Relaxed structures from a DFT study of these cases:
- a 2-atom Fe cluster on α-cristobalite SiO2(101) with 4.9 F per nm²
- a single Fe adatom on α-cristobalite SiO2(101) with 4.9 F per nm²
- a 3-atom Fe cluster on α-cristobalite SiO2(101) with 4.9 F per nm²
- a 4-atom Fe cluster on α-cristobalite SiO2(101) with 4.9 F per nm²
- a 5-atom Fe cluster on α-cristobalite SiO2(101) with 4.9 F per nm²
- a 6-atom Fe cluster on α-cristobalite SiO2(101) with 4.9 F per nm²

They can include metastable forms and reference structures, such as a clean host or a free molecule. Learned potentials proposed many of the starting structures, and made any amorphous part.

A slab (F8Fe5H8O56Si32, net moment 16 μB), relaxed in r2SCAN+rVV10 with the first 40 atoms held:
109
Lattice="12.8567 0 0 -2.0524 12.6918 0 0 0 26.7" pbc="T T F"
H 7.08 2.814 2
H 3.353 5.987 2
H -0.375 9.16 2
H 8.755 12.333 2
H 1.73 0.184 2.474
H 10.859 3.357 2.474
H 7.132 6.53 2.474
H 3.405 9.703 2.474
O 5.86 1.102 3.332
O 2.133 4.275 3.332
O 11.262 7.448 3.332
O 7.535 10.621 3.332
Si 6.589 2.542 3.355
Si 2.862 5.715 3.355
Si -0.866 8.888 3.355
Si 8.264 12.061 3.355
Si 2.254 0.294 3.843
O 9.267 0.518 3.774
Si 11.383 3.467 3.843
O 5.539 3.691 3.774
Si 7.656 6.64 3.843
O 1.812 6.864 3.774
Si 3.929 9.813 3.843
O 10.941 10.037 3.774
O 0 2.816 3.898
O 9.129 5.989 3.898
O 5.402 9.162 3.898
O 1.675 12.335 3.898
Si 5.232 0.017 4.345
O 2.383 1.84 4.29
Si 1.505 3.19 4.345
O 11.512 5.013 4.29
Si 10.634 6.363 4.345
O 7.785 8.186 4.29
Si 6.907 9.536 4.345
O 4.058 11.359 4.29
O 7.806 2.578 4.414
O 4.078 5.75 4.414
O 0.351 8.923 4.414
O 9.48 12.096 4.414
Si 9.105 1.72 4.847
Si 5.374 4.894 4.841
Si 1.646 8.062 4.849
Si 10.779 11.238 4.845
O 10.409 2.672 4.867
O 6.679 5.845 4.867
O 2.952 9.019 4.864
O -0.774 12.194 4.866
O 5.247 0.661 5.835
O 1.564 3.841 5.809
O 10.681 6.975 5.84
O 6.939 10.155 5.838
O 8.911 1.124 6.335
O 5.149 4.304 6.329
O 1.438 7.47 6.332
O 10.584 10.661 6.339
Si 4.747 0.343 7.333
Si 1.015 3.617 7.301
O 5.666 8.42 7.325
Si 6.404 9.857 7.329
O 1.963 11.602 7.312
O 0.298 2.165 7.356
O 9.453 5.311 7.429
Si 10.216 6.738 7.374
O 7.316 3.821 7.749
O 0.024 4.796 7.684
O 9.151 7.904 7.745
Si 9.531 1.276 7.822
O 3.678 1.45 7.846
Si 5.839 4.444 7.784
Si 2.042 7.613 7.821
Si -1.651 10.829 7.822
O 5.346 10.999 7.755
O 11.024 0.659 7.87
O 3.523 6.953 7.868
O -0.183 10.163 7.888
O 2.224 9.171 8.233
O -1.49 12.388 8.225
Si 12.526 1.031 8.3
O 9.633 2.812 8.283
O 2.303 3.636 8.29
Si 8.784 4.175 8.338
O 5.921 5.982 8.261
Si 5.025 7.316 8.307
Si 1.332 10.5 8.302
O 5.981 0.4 8.368
O 11.438 6.836 8.41
O 7.619 9.91 8.387
Si 3.56 2.769 8.744
O 8.588 0.444 8.83
O 4.919 3.602 8.822
Si 8.949 9.097 8.802
Si 5.217 12.222 8.796
O 1.07 6.886 8.88
O 10.217 10.09 8.855
Si -0.323 5.739 8.999
F 11.233 4.657 9.603
F 12.558 1.571 9.788
F 8.568 4.659 9.819
F 5.05 7.89 9.775
F 1.375 11.078 9.768
F 8.746 8.521 10.248
F 4.985 11.666 10.245
F 3.212 2.362 10.272
Fe 1.457 6.088 10.714
Fe -0.219 4.625 11.148
Fe 2.103 3.959 11.312
Fe 3.212 5.835 12.199
Fe 1.113 5.205 13.046

A slab (F8Fe5H8O56Si32, net moment 16 μB), relaxed in r2SCAN+rVV10 with the first 40 atoms held:
109
Lattice="12.8567 0 0 -2.0524 12.6918 0 0 0 26.7" pbc="T T F"
H 7.08 2.814 2
H 3.353 5.987 2
H -0.375 9.16 2
H 8.755 12.333 2
H 1.73 0.184 2.474
H 10.859 3.357 2.474
H 7.132 6.53 2.474
H 3.405 9.703 2.474
O 5.86 1.102 3.332
O 2.133 4.275 3.332
O 11.262 7.448 3.332
O 7.535 10.621 3.332
Si 6.589 2.542 3.355
Si 2.862 5.715 3.355
Si -0.866 8.888 3.355
Si 8.264 12.061 3.355
Si 2.254 0.294 3.843
O 9.267 0.518 3.774
Si 11.383 3.467 3.843
O 5.539 3.691 3.774
Si 7.656 6.64 3.843
O 1.812 6.864 3.774
Si 3.929 9.813 3.843
O 10.941 10.037 3.774
O 0 2.816 3.898
O 9.129 5.989 3.898
O 5.402 9.162 3.898
O 1.675 12.335 3.898
Si 5.232 0.017 4.345
O 2.383 1.84 4.29
Si 1.505 3.19 4.345
O 11.512 5.013 4.29
Si 10.634 6.363 4.345
O 7.785 8.186 4.29
Si 6.907 9.536 4.345
O 4.058 11.359 4.29
O 7.806 2.578 4.414
O 4.078 5.75 4.414
O 0.351 8.923 4.414
O 9.48 12.096 4.414
Si 9.104 1.72 4.846
Si 5.374 4.893 4.842
Si 1.647 8.063 4.844
Si 10.779 11.239 4.846
O 10.409 2.672 4.866
O 6.679 5.845 4.866
O 2.952 9.019 4.865
O -0.774 12.193 4.865
O 5.257 0.657 5.834
O 1.56 3.833 5.815
O 10.675 6.976 5.84
O 6.938 10.153 5.839
O 8.91 1.125 6.334
O 5.149 4.305 6.327
O 1.438 7.471 6.328
O 10.586 10.661 6.339
Si 4.734 0.358 7.329
Si 1.019 3.609 7.313
O 5.658 8.434 7.34
Si 6.398 9.87 7.331
O 1.946 11.615 7.31
O 0.277 2.169 7.359
O 9.437 5.318 7.429
Si 10.196 6.745 7.367
O 0.028 4.796 7.692
O 9.136 7.913 7.739
O 5.343 11.017 7.745
Si 9.524 1.282 7.822
O 3.676 1.481 7.804
O 7.3 3.817 7.764
Si 5.821 4.442 7.79
Si 2.049 7.623 7.81
Si -1.656 10.834 7.825
O 11.012 0.656 7.88
O 3.523 6.958 7.874
O -0.189 10.166 7.901
O 2.217 9.178 8.226
O -1.499 12.392 8.227
Si 12.515 1.033 8.308
O 9.633 2.821 8.274
O 2.286 3.627 8.319
Si 8.771 4.176 8.335
O 5.923 5.986 8.252
Si 5.028 7.317 8.311
Si 1.327 10.511 8.304
O 5.961 0.402 8.376
O 11.42 6.84 8.403
O 7.611 9.922 8.391
O 8.569 0.464 8.831
Si 3.547 2.756 8.776
O 4.896 3.619 8.828
Si 8.94 9.105 8.8
Si 5.203 12.233 8.794
O 1.064 6.885 8.853
O 10.209 10.092 8.854
Si -0.34 5.752 8.982
F 11.266 4.664 9.614
F 12.54 1.568 9.796
F 8.584 4.662 9.82
F 5.048 7.872 9.788
F 1.384 11.081 9.771
F 8.737 8.52 10.242
F 4.984 11.664 10.239
F 3.261 2.274 10.265
Fe 1.415 6.16 10.637
Fe -0.249 4.742 11.201
Fe 2.077 4.191 11.641
Fe 3.171 6.181 12.178
Fe 0.966 5.955 12.929

A slab (F8Fe5H8O56Si32, net moment 16 μB), relaxed in r2SCAN+rVV10 with the first 40 atoms held:
109
Lattice="12.8567 0 0 -2.0524 12.6918 0 0 0 26.7" pbc="T T F"
H 7.08 2.814 2
H 3.353 5.987 2
H -0.375 9.16 2
H 8.755 12.333 2
H 1.73 0.184 2.474
H 10.859 3.357 2.474
H 7.132 6.53 2.474
H 3.405 9.703 2.474
O 5.86 1.102 3.332
O 2.133 4.275 3.332
O 11.262 7.448 3.332
O 7.535 10.621 3.332
Si 6.589 2.542 3.355
Si 2.862 5.715 3.355
Si -0.866 8.888 3.355
Si 8.264 12.061 3.355
Si 2.254 0.294 3.843
O 9.267 0.518 3.774
Si 11.383 3.467 3.843
O 5.539 3.691 3.774
Si 7.656 6.64 3.843
O 1.812 6.864 3.774
Si 3.929 9.813 3.843
O 10.941 10.037 3.774
O 0 2.816 3.898
O 9.129 5.989 3.898
O 5.402 9.162 3.898
O 1.675 12.335 3.898
Si 5.232 0.017 4.345
O 2.383 1.84 4.29
Si 1.505 3.19 4.345
O 11.512 5.013 4.29
Si 10.634 6.363 4.345
O 7.785 8.186 4.29
Si 6.907 9.536 4.345
O 4.058 11.359 4.29
O 7.806 2.578 4.414
O 4.078 5.75 4.414
O 0.351 8.923 4.414
O 9.48 12.096 4.414
Si 9.105 1.718 4.849
Si 5.377 4.895 4.84
Si 1.647 8.065 4.845
O 10.407 2.674 4.868
O 6.681 5.846 4.867
O 2.956 9.013 4.86
Si 10.786 11.235 4.853
O -0.781 12.207 4.858
O 5.216 0.658 5.831
O 1.522 3.827 5.832
O 10.653 6.992 5.833
O 6.954 10.171 5.828
O 8.908 1.139 6.348
O 5.179 4.311 6.333
O 1.441 7.442 6.315
O 10.65 10.623 6.332
Si 4.645 0.399 7.319
Si 0.93 3.612 7.314
O 9.358 5.313 7.348
Si 10.082 6.761 7.321
O 5.562 8.506 7.283
Si 6.356 9.91 7.298
O 0.171 2.193 7.357
O 1.847 11.683 7.395
O 3.652 1.613 7.745
O -0.073 4.81 7.702
O 9.019 7.911 7.7
O 5.321 11.104 7.653
Si 9.508 1.302 7.844
Si 5.786 4.518 7.815
Si 2.044 7.691 7.796
Si -1.629 10.816 7.845
O 7.24 3.836 7.929
O 3.492 6.962 7.906
O 10.969 0.647 7.953
O -0.168 10.168 8.027
O 2.248 9.245 8.111
O -1.514 12.404 8.149
O 5.928 6.075 8.207
O 5.915 0.5 8.337
Si 12.493 1.017 8.328
O 9.626 2.854 8.264
Si 8.754 4.202 8.338
Si 4.993 7.384 8.286
O 2.151 3.664 8.382
O 11.286 6.827 8.395
O 7.524 9.932 8.404
Si 1.359 10.579 8.556
Si 3.479 2.853 8.742
Si 5.145 12.306 8.694
O 4.775 3.783 8.84
Si -0.244 6.004 8.781
O 1.043 6.965 8.841
Si 8.872 9.117 8.774
O 10.143 10.077 8.777
O 8.507 0.516 8.854
F 12.585 1.556 9.802
F 8.796 4.755 9.809
F 5.049 7.962 9.751
F 4.811 11.626 10.119
F 3.269 2.32 10.248
F -0.428 5.385 10.212
F 8.684 8.503 10.204
Fe 2.713 11.174 10.559
Fe 0.371 11.126 10.802
F -1.397 11.26 10.906
Fe 3.627 0.415 11.213
Fe 1.709 9.281 11.549
Fe 1.821 11.301 12.705

A slab (F8Fe5H8O56Si32, net moment 14 μB), relaxed in PBEsol with the first 40 atoms held:
109
Lattice="12.8567 0 0 -2.0524 12.6918 0 0 0 26.7" pbc="T T F"
H 7.08 2.814 2
H 3.353 5.987 2
H -0.375 9.16 2
H 8.755 12.333 2
H 1.73 0.184 2.474
H 10.859 3.357 2.474
H 7.132 6.53 2.474
H 3.405 9.703 2.474
O 5.86 1.102 3.332
O 2.133 4.275 3.332
O 11.262 7.448 3.332
O 7.535 10.621 3.332
Si 6.589 2.542 3.355
Si 2.862 5.715 3.355
Si -0.866 8.888 3.355
Si 8.264 12.061 3.355
Si 2.254 0.294 3.843
O 9.267 0.518 3.774
Si 11.383 3.467 3.843
O 5.539 3.691 3.774
Si 7.656 6.64 3.843
O 1.812 6.864 3.774
Si 3.929 9.813 3.843
O 10.941 10.037 3.774
O 0 2.816 3.898
O 9.129 5.989 3.898
O 5.402 9.162 3.898
O 1.675 12.335 3.898
Si 5.232 0.017 4.345
O 2.383 1.84 4.29
Si 1.505 3.19 4.345
O 11.512 5.013 4.29
Si 10.634 6.363 4.345
O 7.785 8.186 4.29
Si 6.907 9.536 4.345
O 4.058 11.359 4.29
O 7.806 2.578 4.414
O 4.078 5.75 4.414
O 0.351 8.923 4.414
O 9.48 12.096 4.414
Si 9.108 1.718 4.859
O 10.415 2.673 4.884
Si 5.377 4.893 4.853
O 6.686 5.847 4.884
Si 1.65 8.061 4.861
O 2.958 9.022 4.881
Si 10.782 11.237 4.858
O -0.768 12.195 4.883
O 5.244 0.653 5.849
O 1.552 3.829 5.827
O 6.943 10.157 5.847
O 10.679 6.968 5.853
O 5.153 4.304 6.349
O 8.91 1.124 6.355
O 1.445 7.475 6.355
O 10.586 10.659 6.36
Si 1.015 3.614 7.335
Si 4.753 0.349 7.362
O 0.319 2.149 7.417
Si 10.215 6.735 7.394
O 5.692 8.421 7.365
Si 6.42 9.867 7.352
O 1.968 11.603 7.367
O 9.448 5.306 7.46
O 0.001 4.783 7.718
Si 9.544 1.272 7.844
O 7.326 3.792 7.773
Si 5.854 4.444 7.808
Si 2.072 7.608 7.846
O 9.143 7.905 7.762
Si -1.639 10.818 7.849
O 5.348 11.006 7.776
O 11.035 0.635 7.883
O 3.681 1.465 7.87
O 3.554 6.941 7.877
O -0.171 10.136 7.91
O 9.663 2.809 8.32
O 2.314 3.673 8.323
O 5.965 5.983 8.294
Si 5.051 7.313 8.348
O 2.25 9.166 8.28
O -1.465 12.375 8.272
O 5.994 0.424 8.398
Si 12.532 1.012 8.355
Si 8.79 4.164 8.381
O 11.435 6.838 8.443
O 7.64 9.942 8.414
Si 1.339 10.49 8.356
Si 3.567 2.786 8.778
Si 8.956 9.097 8.834
Si 5.225 12.227 8.83
O 8.606 0.446 8.874
O 4.935 3.616 8.866
O 1.094 6.859 8.894
O 10.239 10.077 8.9
Si -0.365 5.708 9.052
F 11.24 4.645 9.667
F 5.06 7.868 9.832
F 1.361 11.053 9.836
F 12.529 1.52 9.86
F 8.564 4.64 9.871
F 3.218 2.376 10.316
F 8.736 8.521 10.287
F 4.985 11.674 10.287
Fe 1.298 6.13 10.648
Fe -0.12 4.529 11.203
Fe 2.119 3.939 11.344
Fe 3.11 5.902 11.946
Fe 1.188 5.303 12.935

A slab (F8Fe5H8O56Si32, net moment 14 μB), relaxed in rev-vdW-DF2 with the first 40 atoms held:
109
Lattice="12.8567 0 0 -2.0524 12.6918 0 0 0 26.7" pbc="T T F"
H 7.08 2.814 2
H 3.353 5.987 2
H -0.375 9.16 2
H 8.755 12.333 2
H 1.73 0.184 2.474
H 10.859 3.357 2.474
H 7.132 6.53 2.474
H 3.405 9.703 2.474
O 5.86 1.102 3.332
O 2.133 4.275 3.332
O 11.262 7.448 3.332
O 7.535 10.621 3.332
Si 6.589 2.542 3.355
Si 2.862 5.715 3.355
Si -0.866 8.888 3.355
Si 8.264 12.061 3.355
Si 2.254 0.294 3.843
O 9.267 0.518 3.774
Si 11.383 3.467 3.843
O 5.539 3.691 3.774
Si 7.656 6.64 3.843
O 1.812 6.864 3.774
Si 3.929 9.813 3.843
O 10.941 10.037 3.774
O 0 2.816 3.898
O 9.129 5.989 3.898
O 5.402 9.162 3.898
O 1.675 12.335 3.898
Si 5.232 0.017 4.345
O 2.383 1.84 4.29
Si 1.505 3.19 4.345
O 11.512 5.013 4.29
Si 10.634 6.363 4.345
O 7.785 8.186 4.29
Si 6.907 9.536 4.345
O 4.058 11.359 4.29
O 7.806 2.578 4.414
O 4.078 5.75 4.414
O 0.351 8.923 4.414
O 9.48 12.096 4.414
Si 9.106 1.715 4.865
O 10.417 2.673 4.894
Si 5.374 4.89 4.859
O 6.687 5.845 4.894
Si 1.648 8.058 4.867
O 2.96 9.021 4.891
Si 10.78 11.234 4.864
O -0.766 12.195 4.892
O 5.25 0.666 5.847
O 1.552 3.842 5.827
O 6.946 10.171 5.846
O 10.68 6.98 5.852
O 5.135 4.287 6.35
O 8.901 1.103 6.357
O 1.435 7.453 6.356
O 10.578 10.639 6.362
Si 1.001 3.611 7.331
O 5.689 8.405 7.327
Si 6.405 9.863 7.343
O 1.954 11.591 7.328
Si 4.735 0.345 7.351
O 0.308 2.136 7.384
O 9.441 5.287 7.433
Si 10.196 6.73 7.388
O -0.02 4.773 7.731
Si 9.538 1.247 7.85
O 7.318 3.755 7.757
Si 5.847 4.418 7.807
Si 2.074 7.587 7.845
O 9.107 7.891 7.757
O 5.316 10.992 7.769
O 11.032 0.605 7.887
O 3.649 1.456 7.853
O 3.557 6.908 7.871
O -0.171 10.102 7.91
Si -1.64 10.792 7.852
Si 12.536 0.996 8.339
O 9.665 2.79 8.317
O 2.289 3.664 8.341
O 5.977 5.963 8.284
Si 5.06 7.295 8.325
O 2.27 9.154 8.261
Si 1.346 10.474 8.334
O -1.455 12.356 8.264
O 5.964 0.412 8.41
Si 8.783 4.145 8.361
O 7.614 9.937 8.423
O 11.408 6.836 8.452
Si 3.545 2.768 8.783
Si 8.932 9.083 8.838
Si 5.198 12.211 8.834
O 8.588 0.425 8.877
O 4.918 3.598 8.869
O 1.093 6.855 8.903
O 10.227 10.056 8.902
Si -0.387 5.707 9.065
F 11.225 4.631 9.683
F 12.547 1.525 9.843
F 8.544 4.643 9.85
F 5.074 7.875 9.806
F 1.381 11.057 9.813
F 3.204 2.34 10.32
F 8.712 8.495 10.292
F 4.96 11.642 10.291
Fe 1.27 6.14 10.684
Fe -0.155 4.553 11.287
Fe 2.103 3.945 11.426
Fe 3.116 5.934 11.988
Fe 1.185 5.345 13.017

A slab (F8Fe6H8O56Si32, net moment 18 μB), relaxed in r2SCAN+rVV10 with the first 40 atoms held:
110
Lattice="12.8567 0 0 -2.0524 12.6918 0 0 0 26.7" pbc="T T F"
H 7.08 2.814 2
H 3.353 5.987 2
H -0.375 9.16 2
H 8.755 12.333 2
H 1.73 0.184 2.474
H 10.859 3.357 2.474
H 7.132 6.53 2.474
H 3.405 9.703 2.474
O 5.86 1.102 3.332
O 2.133 4.275 3.332
O 11.262 7.448 3.332
O 7.535 10.621 3.332
Si 6.589 2.542 3.355
Si 2.862 5.715 3.355
Si -0.866 8.888 3.355
Si 8.264 12.061 3.355
Si 2.254 0.294 3.843
O 9.267 0.518 3.774
Si 11.383 3.467 3.843
O 5.539 3.691 3.774
Si 7.656 6.64 3.843
O 1.812 6.864 3.774
Si 3.929 9.813 3.843
O 10.941 10.037 3.774
O 0 2.816 3.898
O 9.129 5.989 3.898
O 5.402 9.162 3.898
O 1.675 12.335 3.898
Si 5.232 0.017 4.345
O 2.383 1.84 4.29
Si 1.505 3.19 4.345
O 11.512 5.013 4.29
Si 10.634 6.363 4.345
O 7.785 8.186 4.29
Si 6.907 9.536 4.345
O 4.058 11.359 4.29
O 7.806 2.578 4.414
O 4.078 5.75 4.414
O 0.351 8.923 4.414
O 9.48 12.096 4.414
Si 5.379 4.897 4.842
Si 1.645 8.07 4.836
Si 10.781 11.236 4.849
Si 9.103 1.713 4.859
O 10.407 2.673 4.865
O 6.683 5.849 4.868
O 2.959 9.009 4.865
O -0.78 12.201 4.862
O 1.522 3.843 5.824
O 10.66 6.999 5.832
O 6.987 10.163 5.817
O 5.232 0.606 5.852
O 1.394 7.483 6.315
O 10.624 10.627 6.335
O 8.909 1.143 6.355
O 5.191 4.353 6.354
Si 0.967 3.602 7.314
Si 10.122 6.771 7.333
Si 6.372 10.076 7.301
Si 4.717 0.354 7.363
O 0.244 2.164 7.357
O 9.415 5.319 7.384
O 5.542 8.671 7.392
O 5.471 11.371 7.536
O 1.822 11.684 7.477
O 3.748 1.622 7.735
O -0.058 4.772 7.737
O 9.069 7.928 7.727
Si 5.807 4.588 7.83
O 3.514 6.98 7.768
Si 2.051 7.684 7.77
Si -1.614 10.794 7.826
O 11.002 0.65 7.901
Si 9.503 1.263 7.858
O 7.261 3.916 7.949
O -0.166 10.108 7.964
O 5.932 6.161 8.212
Si 4.971 7.453 8.247
O 2.285 9.232 8.174
O -1.487 12.372 8.185
Si 12.514 0.998 8.303
O 9.628 2.833 8.258
O 2.211 3.672 8.349
O 5.916 0.378 8.426
Si 8.794 4.196 8.355
O 11.35 6.847 8.382
O 7.596 10.014 8.363
Si 1.309 10.569 8.587
Si 3.543 2.866 8.711
Si -0.208 5.992 8.788
O 1.103 6.924 8.835
Si 8.889 9.154 8.768
O 10.203 10.078 8.838
O 8.593 0.485 8.925
O 4.801 3.844 8.86
Si 5.185 12.261 8.952
F 5.085 10.766 9.749
F 12.598 1.516 9.793
F 8.858 4.734 9.834
F 4.809 7.964 9.759
F 3.282 2.285 10.195
F -0.41 5.405 10.231
F 8.657 8.562 10.207
Fe 3.241 9.82 10.333
F 6.873 0.16 10.592
Fe 3.154 0.248 10.856
Fe 1.191 10.698 10.915
Fe 3.243 11.987 11.448
Fe 2.702 10.001 12.654
Fe 1.443 12 12.948

A slab (F8Fe6H8O56Si32, net moment 20 μB), relaxed in r2SCAN+rVV10 with the first 40 atoms held:
110
Lattice="12.8567 0 0 -2.0524 12.6918 0 0 0 26.7" pbc="T T F"
H 7.08 2.814 2
H 3.353 5.987 2
H -0.375 9.16 2
H 8.755 12.333 2
H 1.73 0.184 2.474
H 10.859 3.357 2.474
H 7.132 6.53 2.474
H 3.405 9.703 2.474
O 5.86 1.102 3.332
O 2.133 4.275 3.332
O 11.262 7.448 3.332
O 7.535 10.621 3.332
Si 6.589 2.542 3.355
Si 2.862 5.715 3.355
Si -0.866 8.888 3.355
Si 8.264 12.061 3.355
Si 2.254 0.294 3.843
O 9.267 0.518 3.774
Si 11.383 3.467 3.843
O 5.539 3.691 3.774
Si 7.656 6.64 3.843
O 1.812 6.864 3.774
Si 3.929 9.813 3.843
O 10.941 10.037 3.774
O 0 2.816 3.898
O 9.129 5.989 3.898
O 5.402 9.162 3.898
O 1.675 12.335 3.898
Si 5.232 0.017 4.345
O 2.383 1.84 4.29
Si 1.505 3.19 4.345
O 11.512 5.013 4.29
Si 10.634 6.363 4.345
O 7.785 8.186 4.29
Si 6.907 9.536 4.345
O 4.058 11.359 4.29
O 7.806 2.578 4.414
O 4.078 5.75 4.414
O 0.351 8.923 4.414
O 9.48 12.096 4.414
Si 9.103 1.718 4.846
Si 5.374 4.894 4.841
Si 1.647 8.064 4.843
Si 10.779 11.238 4.844
O 10.409 2.67 4.866
O 6.68 5.845 4.867
O 2.952 9.019 4.864
O -0.775 12.194 4.865
O 5.282 0.659 5.827
O 10.658 6.978 5.837
O 6.925 10.155 5.839
O 1.587 3.785 5.852
O 8.896 1.119 6.329
O 5.137 4.313 6.326
O 1.431 7.469 6.321
O 10.579 10.653 6.332
Si 4.692 0.376 7.295
Si 0.969 3.622 7.331
O 5.586 8.463 7.324
Si 6.349 9.888 7.322
O 1.857 11.66 7.263
O 0.15 2.225 7.363
O 9.353 5.353 7.414
Si 10.145 6.766 7.357
O 3.647 1.549 7.681
O 0.087 4.895 7.685
O 9.098 7.957 7.701
O 5.303 11.055 7.713
Si 9.468 1.295 7.831
O 7.243 3.831 7.824
Si 5.774 4.475 7.801
Si 2.004 7.661 7.814
Si -1.693 10.856 7.825
O 10.946 0.652 7.936
O 3.467 6.97 7.919
O -0.231 10.184 7.943
O 9.582 2.841 8.249
O 5.878 6.021 8.248
O 2.208 9.23 8.171
O -1.536 12.428 8.18
Si 12.456 1.051 8.313
Si 8.732 4.202 8.343
Si 4.978 7.351 8.317
Si 1.297 10.546 8.282
O 5.869 0.396 8.396
O 11.356 6.858 8.401
O 7.547 9.93 8.402
O 2.153 3.543 8.483
O 8.48 0.507 8.831
Si 3.523 2.716 8.771
O 4.8 3.678 8.818
Si 8.894 9.129 8.785
O 10.147 10.139 8.846
Si 5.137 12.246 8.788
O 0.982 7.009 8.868
Si -0.37 5.807 9
F 11.209 4.621 9.454
F 1.403 11.122 9.745
F 12.537 1.558 9.807
F 8.585 4.686 9.834
F 5.023 7.919 9.785
F 3.335 2.109 10.215
F 8.716 8.518 10.22
F 4.935 11.648 10.223
Fe 1.482 4.219 10.69
Fe 1.105 6.518 10.832
Fe -0.702 4.767 11.271
Fe 2.563 5.364 12.432
Fe 0.771 3.64 12.88
Fe 0.372 5.936 12.973

A slab (F8Fe6H8O56Si32, net moment 20 μB), relaxed in r2SCAN+rVV10 with the first 40 atoms held:
110
Lattice="12.8567 0 0 -2.0524 12.6918 0 0 0 26.7" pbc="T T F"
H 7.08 2.814 2
H 3.353 5.987 2
H -0.375 9.16 2
H 8.755 12.333 2
H 1.73 0.184 2.474
H 10.859 3.357 2.474
H 7.132 6.53 2.474
H 3.405 9.703 2.474
O 5.86 1.102 3.332
O 2.133 4.275 3.332
O 11.262 7.448 3.332
O 7.535 10.621 3.332
Si 6.589 2.542 3.355
Si 2.862 5.715 3.355
Si -0.866 8.888 3.355
Si 8.264 12.061 3.355
Si 2.254 0.294 3.843
O 9.267 0.518 3.774
Si 11.383 3.467 3.843
O 5.539 3.691 3.774
Si 7.656 6.64 3.843
O 1.812 6.864 3.774
Si 3.929 9.813 3.843
O 10.941 10.037 3.774
O 0 2.816 3.898
O 9.129 5.989 3.898
O 5.402 9.162 3.898
O 1.675 12.335 3.898
Si 5.232 0.017 4.345
O 2.383 1.84 4.29
Si 1.505 3.19 4.345
O 11.512 5.013 4.29
Si 10.634 6.363 4.345
O 7.785 8.186 4.29
Si 6.907 9.536 4.345
O 4.058 11.359 4.29
O 7.806 2.578 4.414
O 4.078 5.75 4.414
O 0.351 8.923 4.414
O 9.48 12.096 4.414
Si 9.104 1.719 4.846
Si 5.374 4.893 4.842
Si 1.647 8.063 4.846
Si 10.779 11.238 4.845
O 10.409 2.672 4.867
O 6.679 5.845 4.866
O 2.951 9.02 4.864
O -0.774 12.194 4.865
O 5.251 0.656 5.835
O 1.561 3.832 5.816
O 10.676 6.976 5.839
O 6.941 10.16 5.836
O 8.91 1.122 6.333
O 5.152 4.303 6.328
O 1.439 7.466 6.326
O 10.585 10.656 6.336
Si 4.743 0.352 7.334
Si 1.017 3.617 7.314
O 5.671 8.432 7.327
Si 6.406 9.869 7.328
O 1.959 11.61 7.326
O 0.299 2.166 7.372
O 9.443 5.315 7.427
Si 10.203 6.743 7.369
O 0.029 4.796 7.703
O 9.138 7.907 7.74
Si 9.532 1.276 7.818
O 3.682 1.475 7.818
O 7.309 3.816 7.76
Si 5.835 4.447 7.786
Si 2.051 7.603 7.811
Si -1.649 10.824 7.819
O 5.346 11.011 7.75
O 11.023 0.656 7.864
O 3.534 6.949 7.857
O -0.182 10.158 7.884
O 5.934 5.989 8.249
O 2.221 9.162 8.225
O -1.489 12.383 8.218
Si 12.524 1.023 8.304
O 9.636 2.814 8.272
O 2.294 3.646 8.319
Si 8.781 4.173 8.334
Si 5.034 7.319 8.299
Si 1.333 10.494 8.303
O 5.976 0.408 8.372
O 11.427 6.844 8.404
O 7.621 9.924 8.387
O 8.585 0.452 8.829
Si 3.556 2.769 8.757
O 4.905 3.624 8.828
Si 8.946 9.102 8.799
Si 5.213 12.231 8.795
O 1.093 6.852 8.861
O 10.22 10.084 8.851
Si -0.34 5.754 9
F 11.247 4.638 9.567
F 12.545 1.54 9.798
F 8.586 4.656 9.819
F 5.037 7.878 9.771
F 1.373 11.057 9.775
F 8.742 8.524 10.244
F 4.985 11.671 10.242
F 3.229 2.319 10.261
Fe 1.249 6.091 10.745
Fe -0.44 4.569 11.265
Fe 1.767 3.755 11.442
Fe 2.263 5.479 12.938
Fe 0.05 6.212 12.863
Fe 0.49 3.94 13.451
